PBEsol run on tetragonal GaCuNiPd in I-4m2 finished: bulk modulus B = 186 GPa